Simulation summary

formula, theory, largest principal refractive index at 633 nm
orthorhombic magnesium silicon nitride, "r²SCAN with the gap of HSE06, with independent particles", 2.00